compound, symmetry, theory, G-modulus [GPa], E-modulus [GPa], experimental value
In3AlP4, P-43m, DFT-r2SCAN, 38, 97, -
Fe4Ti2O9, P1, r²SCAN+U, 72, 191, -
Pd5Al3, Pbam, DFT-r2SCAN, 54, 146.4, -
HfZr4N5, I4/m, DFT-r2SCAN, 158, 396, -
HfAl4C4, P-3m1, DFT-r2SCAN, 134.4, 326, -
Cd8Te7S, P-42m, r²SCAN+rVV10, 14, 37, -
Ba4AsBr5, Immm, r²SCAN+rVV10, 12, 31, -
CaPb3Se4, Cmmm, r²SCAN+rVV10, 30.4, 77, -
BaSr3SbAsO, I4mm, DFT-r2SCAN, 28, 70, -
K3NaP2O6F2, P-3m1, DFT-r2SCAN, 18, 46, -
thortveitite-type indium pyrosilicate, -, DFT-r2SCAN, 69, 182, -
Y2SeS2, Pnma, DFT-r2SCAN, 39, 100, -
MnCoB3, Cmcm, DFT-r2SCAN, 139, 352, -
ThRu, Cmcm, DFT-r2SCAN, 32, 89, -
Zr3TiN4, R-3m, DFT-PBEsol, 166.4, 415, -
Hf2MoIr, Fm-3m, DFT-r2SCAN, 88, 230, -
Ga4As3P, P-43m, r²SCAN+rVV10, 50, 124, -
titanium monosulphide (TiS), P-6m2, DFT-r2SCAN, 107, 259, -
Fe8O9, P1, r²SCAN+U, 55, 147, -
MnGa2, P4/mmm, DFT-r2SCAN, 62, 150, -
Co2MnSn, Fm-3m, DFT-PBEsol, 89, 231, -
Sr4Ti3O10, I4/mmm, r²SCAN+U+rVV10, 102, 253, -
LaNiCd, P-62m, DFT-r2SCAN, 25, 68, -
HfFe3B2, P6/mmm, DFT-r2SCAN, 130, 329, -
Mg6TiO8, Fm-3m, r²SCAN+rVV10, 112, 268, -
Ni3Rh13, Amm2, DFT-r2SCAN, 97, 257, -
2H-gallium monoarsenide, -, DFT-r2SCAN, 47, 116, "GaAs (F-43m): shear modulus = 46.6 GPa, Young's modulus = 123 GPa"
hexagonal Laves phase TiFe2, -, DFT-r2SCAN, 87, 218, -
LiCoCrO4, Imma, r²SCAN+U, 76, 194, -
A15 Cr3Ge, -, DFT-PBEsol, 145, 365, -
Pd2Au5, C2/c, DFT-r2SCAN, 37, 104, -
Li6MgNi7O16, P-1, DFT-r2SCAN, 65, 165, -